Calculated properties

1. monoclinic hafnium oxide, S_O–V_O center, charge -1, spin 1/2, on the O site with 3 Hf at a mean 2.08 Å and the O site with 3 Hf at a mean 2.08 Å, about C1 symmetry, nucleus: Hf with 7 O at 2.05 to 2.24 Å, 3.49 Å from the atom with the most spin: DD-PBE0 on HSE06 geometries (remark: this charge is never the stable one) net spin within the atom's Voronoi cell 0.011 electrons
2. dimolybdenum carbide (Pbcn, no. 60), S_i diffusion, at the energy minimum S displaces one C atom and sits on its lattice site: RPBE on rescaled r²SCAN geometries (remark: not checked against measurements; the lowest interstitial has a host atom off its site, which may take a high barrier to reach; in the undisturbed crystal it would dissolve less, bind to vacancies more strongly and perhaps move faster; reaching this path from the most stable site may cost more) diffusion barrier in the (010) plane without zero-point correction 2.36 eV, Em in the (010) plane (incl. r2SCAN ZPE) 2.35 eV
3. an O vacancy with 2 N in place of 2 O beside it near the interface of amorphous Al2O3 on amorphous InGaZnO4, 2.4 Å into the amorphous InGaZnO4 from interface 1: TASK (remark: one site in one model; involves a charge at which two N have bonded as N2 or its anion; a nearby site is lower; a lower state of another sort isn't counted; the defect moves or rebonds away from this site; includes a wider rearrangement of the stack; the same calculation in HSE06 missed its lab check) defect level (+5/+4) above EV of a-InGaZnO4 1.47 eV
4. alpha-quartz silica, Sn_Si–Li_i center, charge 0, spin 1/2, about C1 symmetry, nucleus: O with 2 Si at 1.61 Å, 3.24 Å from the atom with the most spin: PBEsol on HSE06 geometries ¹⁷O Fermi contact term -30.3 MHz, ¹⁷O anisotropic HFCC A_aniso (A∥ = A_iso + 2A_aniso) -3.19 MHz, CQ(¹⁷O) -5.23 MHz, net spin within the atom's Voronoi cell 0.053 electrons
5. a-In–Ga–Zn–O with cation ratio In:Ga:Zn = 3:1:1, O atom (bonded to 4 In; to 3 In without the defect; 3.74 Å from the defect) at an O vacancy with one H 3.4 Å away (charge -1; as H on metal; the missing O was bonded to 2 In, 1 Ga and 1 Zn; the metals nearest to the vacant site are In at 1.9 Å, In at 1.9 Å, In at 2.5 Å, Zn at 2.5 Å and Ga at 3.3 Å): LAK on r²SCAN geometries (remark: such values missed their lab check; a learned potential made the glass; metals trap two of the electrons, and in HSE06 such forms are almost never as stable as charge +1) NQCC C_Q for ¹⁷O -2.88 MHz
6. wurtzite GaN (P63mc), B on N's site, charge -1, 1 unpaired electron, no free-carrier scattering, 1e20 defects/cm³: r²SCAN + T-matrix and Boltzmann transport (remark: this method missed its lab check on dopants that give free carriers; the defect's scattering is probably a little low; leaves out scattering by the defect's spin or reorientation; the change in the bonds probably reaches beyond the atoms calculated) mean phonon scattering rate at 1 THz due solely to defect-induced IFC changes 0.45 ns⁻¹, mean phonon scattering rate at 1.5 THz due solely to defect-induced IFC changes 2.5 ns⁻¹, mean phonon scattering rate at 2 THz due solely to defect-induced IFC changes 9.1 ns⁻¹, mean phonon scattering rate at 3 THz due solely to defect-induced IFC changes 61 ns⁻¹, mean phonon scattering rate at 4 THz due solely to defect-induced IFC changes 72 ns⁻¹, mean phonon scattering rate at 6 THz due solely to defect-induced IFC changes 41 ns⁻¹
7. bulk crystalline LaCl3 (P63/m), etch reaction LaCl3(s) + 3 CH3SH(g) → La(SCH3)3(g) + 3 HCl(g): r²SCAN+rVV10 overall energy of reaction per atom etched 6.03 eV
8. zirconium silicate (I41/amd, no. 141), F_O–N_O center, charge 0, atom: Si with 2 O at 1.61 Å, 1 N at 1.62 Å and 1 F at 1.71 Å, 1.6 Å from the defect: PBEsol ΔSCF on r²SCAN geometries (remark: such values missed their lab check; the frozen core may make Si's shifts 10 to 20% too large) Si 2p BE shift vs. pristine crystal -0.05 eV
9. the reaction H2* + Cl* → HCl* + H* on Si/Ti-terminated Ti5Si3(0001): harmonic transition-state theory on optB88-vdW//rev-vdW-DF2 (remark: the same calculation in rev-vdW-DF2 missed its lab check on barriers; the program warned about an electronic state; only an estimate, as no saddle converged) log10 of the forward rate constant in s⁻¹ at 200 °C, per site at unit coverages -3.5, log10 of the forward rate constant in s⁻¹ at 300 °C, per site at unit coverages -0.7, log10 of the forward rate constant in s⁻¹ at 400 °C, per site at unit coverages 1.3, 300 °C reverse rate constant per site at unit coverages, log10(k/s⁻¹) 10.9
10. copper (Fm-3m, no. 225), Ta–Ta solute pair (both atoms on Cu lattice sites), 2.68 Å pair in a 108-site cell, parent sites 2.53 Å apart, 4 host atoms common to both first shells: r2SCAN relaxation volume difference ΔΩ_rel (pair minus sum of isolated defects) 0.8 Å3, maximum host-atom displacement 0.11 Å, Bader charge on Ta 1.00 e, shortest tantalum-copper distance 2.56 Å, displacement of Ta from the ideal lattice site 0.07 Å
11. aqueous cleavage of the Si-Si bond of SiH(OH)-SiH2 in the ring SiH(OH)(SiH2)5 (a cluster model of amorphous silicon) by HF, associative pathway, 3 additional explicit waters, etchant concentration 1 mol/L: B3LYP-D4/C-PCM (remark: this method missed its lab check) free-energy increase ΔG at 25 °C between the two states identified by ωB97M-V as setting the barrier 97.4 kJ mol⁻¹
12. Cl/Ru(0001) at a coverage of 15.9 atoms/nm², recoil ejection of Cl from the surface, single trajectory, topmost Cl bonded to 1 surface Ru atom and given 3.496 eV of kinetic energy along the outward normal, 0.76 nm² supercell, T = 0 K: r²SCAN molecular dynamics displacement of Cl along the outward surface normal after 13.69 fs 0.58 Å, displacement of Cl along the outward surface normal after 25.8 fs 1.01 Å, displacement of Cl along the outward surface normal after 43.33 fs 1.52 Å, displacement of Cl along the outward surface normal after 68.72 fs 2.06 Å, displacement of Cl along the outward surface normal after 98.86 fs 2.55 Å, displacement of Cl along the outward surface normal after 134.59 fs 3.03 Å
13. gas-phase dissociative electron attachment e⁻ + BCl2(Me-amd) → BCl(Me-amd)⁻ + Cl, Me-amd: N,N'-dimethylacetamidinato: CCSD(T)//ωB97X-D3(BJ) (remark: not checked against measurements) thermodynamic threshold (T = 0 K) 3.87 eV
14. N_O near the a-HfO2/a-InGa3Zn2O8 interface, at a depth of 6.4 Å in amorphous InGa3Zn2O8 from interface 1, with 2 Ga and 1 In nearest neighbors: HISS (remark: one site in one model; shallow levels aren't counted) thermodynamically stable charge state with EF at the valence band maximum of amorphous InGa3Zn2O8 1 e, stable defect charge for the Fermi level at the bottom of the conduction band of amorphous InGa3Zn2O8 -1 e
15. crystalline silicon (Fd-3m) with 7.7×10²⁰ cm⁻³ of vanadium impurities occupying 1.56% of the lattice sites, periodic neutral impurities, r2SCAN lattice of the undoped host, spin-orbit coupling neglected: LAK on r²SCAN geometries (remark: not checked against measurements) mean position of the majority-spin V d level within the valence band, referenced to Ev -0.96 eV, bottom of the majority-spin V d level in the valence band (above the valence band edge) -1.29 eV, top of the majority-spin V-d-derived valence-band states above the valence band maximum -0.44 eV, filling of the majority-spin V d level in the valence band 100 %, share on V of the majority-spin V d level in the valence band 34 %
16. the reaction cyclo[CCHCH(O)CHCH]* → cyclo[CCHCHCHCH]* + O* on Pt(111): RPBE//rev-vdW-DF2 (remark: not checked against measurements) reaction energy at infinite separation of the adsorbed species 0.03 eV
17. ordered Hf0.5Zr0.5O2 (Pc, no. 7), La_Hf–W_Hf center, polar orthorhombic phase, Hf and Zr in alternate (001) planes, charge -2, spin 3/2, about C1 symmetry, nucleus: Zr with 7 O at 2.08 to 2.22 Å, 3.43 Å from the atom with the most spin: HSE06 (remark: not checked against measurements; the sign means little, as η is near 1) quadrupolar coupling constant of ⁹¹Zr -18.8 MHz, quadrupolar asymmetry parameter ηQ 0.90
18. splitting of the B–O bond of B(OH)2-OSi(OH)3 (a molecular model of borosilicate glass) on reaction with H3PO4 in water, no further explicit solvent waters, etchant at 1 M, associative pathway: PBE0-D3(BJ)/SMD//B3LYP-D4 (remark: this method missed its lab check; the change with temperature is unreliable) log10 of the reaction rate per bond in 1/s from the Eyring equation at 80 °C with 1 M etchant 4.0, log10 of the reaction rate per bond in 1/s from the Eyring equation at 160 °C with 1 M etchant 3.9
19. argutite (germanium dioxide), As_Ge–As_Ge center, q = +1, S = 1/2, approximately C_2v symmetry: DD-PBE0 on HSE06 geometries (remark: this charge is never the stable one) N↑ − N↓ summed over all As atoms 0.30 electrons, N↑ − N↓ summed over all Ge atoms 0.07 electrons, N↑ − N↓ summed over all O atoms 0.63 electrons
20. t-Hf0.5Zr0.5O2 (101) slab in vacuum (P42/nmc, 6 cation layers), indexed on a 3.6 × 3.6 × 5.2 Å cell, Hf and Zr in alternate planes, with 2 H2O taken up on each face, doped with 1 La for Hf and 1 interstitial H per 45 Å² cell, dopants in the outermost cation layer at the face with the higher vacuum level before doping: r²SCAN+rVV10 (remark: not checked against measurements; sensitive to the arrangement of H; the k-mesh can miss a band edge) ionization energy of the face with the higher pre-doping vacuum level 6.29 eV, IE at the face with the lower vacuum level in the undoped film 6.90 eV, EA of the face with the higher vacuum level before doping 1.51 eV, EA of the face with the lower vacuum level before doping 2.11 eV, computed electronic band gap (counting any surface states) 4.8 eV
21. cubic yttrium oxide (Ia-3, no. 206), Au_i diffusion, path: the lowest for long-range travel, charge +1: HSE06 (remark: not checked against measurements) activation barrier for hopping 0.67 eV, activation volume for migration (positive when the barrier increases with pressure) -1.7 Å3, biaxial strain sensitivity of the activation energy for migration, (001) plane, tension positive, signed minimum over orientations -9 meV/%, strain derivative of the migration barrier for biaxial strain in the (001) plane (tensile positive), maximum over orientations 46 meV/%, smallest signed change in migration barrier per unit tensile strain over all orientations, uniaxial stress along [110] -23 meV/%, max. dE_m/dε over orientations (uniaxial stress ∥ [110], tensile ε > 0) 44 meV/%
22. adsorbed CH3C(O)CHC(CH2)O on θ-CuAl2(101) with mixed Al/Cu termination: optB88-vdW//rev-vdW-DF2 (remark: the same calculation in rev-vdW-DF2 missed its lab check) ΔEf (vs. CH4(g), H2O(g), H2(g)) 3.48 eV
23. aluminum nitride (P63mc, no. 186), Cd_Al at an a-type edge threading dislocation, Burgers vector 1/3⟨11-20⟩, line along [0001], glide plane (1-100), core structure: 4 ring, one defect per 10.0 Å of line: HSE06 on r²SCAN geometries (remark: the same calculation in r2SCAN missed its lab check in Si; the clean core has a lower form, which was corrected for) Eb to the dislocation (Eb > 0 attractive), EF − E_VBM = 0.5 eV 2.66 eV, Eb to the dislocation (Eb > 0 attractive), EF − E_VBM = 3.72 eV 2.21 eV
24. amorphous Si4O5N2, reaction Si-O + HCl → Si-Cl + H-O of one molecule with one Si-O bond, at one 1.64 Å bond picked for a low transition state and for a low product, with the attacked Si bonded to 3 O and 1 N, and the leaving O to 2 Si at an angle of 94° to the bond: transition-state theory on r²SCAN+rVV10 (remark: not checked against measurements; a learned potential made the glass; may be several orders of magnitude too high; no tunnelling or back reaction) log₁₀ k (k in s⁻¹, from the reactant complex, 25 °C) 2.8, base-10 logarithm of the per-bond reaction rate in s⁻¹ under equilibrium with the gas phase (p = 1 bar, T = 25 °C) 2.7